Simulation summary

Compound; Space group; Functional; Result
tetragonal Ca2ZnBiN; #123; r²SCAN; "PDOS(EF) of calcium 3d orbitals per eV per atom of Ca 0.067; PDOS(EF) of zinc 3d orbitals per eV per atom of Zn 0.003; PDOS(EF) of bismuth 6s orbitals per eV per atom of Bi 0.003; PDOS(EF) of bismuth 6p orbitals per eV per atom of Bi 0.25; PDOS(EF) of nitrogen 2p orbitals per eV per atom of N 0.021"
monoclinic Sc4SiTe3; #13; r²SCAN; "PDOS(EF) of scandium 3d orbitals per eV per atom of Sc 0.81; PDOS(EF) of silicon 3p orbitals per eV per atom of Si 0.046; PDOS(EF) of tellurium 5s orbitals per eV per atom of Te 0.003; PDOS(EF) of tellurium 5p orbitals per eV per atom of Te 0.050"
tetragonal HfPdCuSi2; #119; r²SCAN; "PDOS(EF) of hafnium 5d orbitals per eV per atom of Hf 0.65; PDOS(EF) of palladium 4d orbitals per eV per atom of Pd 0.14; PDOS(EF) of copper 3d orbitals per eV per atom of Cu 0.069; PDOS(EF) of silicon 3p orbitals per eV per atom of Si 0.14"
monoclinic Pd6Ag3Ge; #11; r²SCAN; "PDOS(EF) of palladium 4d orbitals per eV per atom of Pd 0.37; PDOS(EF) of silver 4d orbitals per eV per atom of Ag 0.064; PDOS(EF) of germanium 4s orbitals per eV per atom of Ge 0.078; PDOS(EF) of germanium 4p orbitals per eV per atom of Ge 0.34"
Lu2CoAl3; P63/mmc; r²SCAN; "PDOS(EF) of lutetium 5d orbitals per eV per atom of Lu 0.58; PDOS(EF) of lutetium 4f orbitals per eV per atom of Lu 0.002; PDOS(EF) of cobalt 3d orbitals per eV per atom of Co 0.55; PDOS(EF) of aluminum 3p orbitals per eV per atom of Al 0.16"
cubic Ho4PdGa12; #229; r²SCAN; "PDOS(EF) of holmium 5d orbitals per eV per atom of Ho 0.22; PDOS(EF) of palladium 4d orbitals per eV per atom of Pd 0.078; PDOS(EF) of gallium 4s orbitals per eV per atom of Ga 0.050; PDOS(EF) of gallium 4p orbitals per eV per atom of Ga 0.12"
orthorhombic Gd2YMg3Rh2Pd; #38; r²SCAN; "PDOS(EF) of gadolinium 5d orbitals per eV per atom of Gd 1.02; PDOS(EF) of gadolinium 4f orbitals per eV per atom of Gd 0.046; PDOS(EF) of yttrium 4d orbitals per eV per atom of Y 0.99; PDOS(EF) of rhodium 4d orbitals per eV per atom of Rh 0.36; PDOS(EF) of palladium 4d orbitals per eV per atom of Pd 0.12"
Pd8Ga2B; C2/m; r²SCAN; "PDOS(EF) of palladium 4d orbitals per eV per atom of Pd 0.27; PDOS(EF) of gallium 4s orbitals per eV per atom of Ga 0.090; PDOS(EF) of gallium 4p orbitals per eV per atom of Ga 0.32; PDOS(EF) of boron 2p orbitals per eV per atom of B 0.31"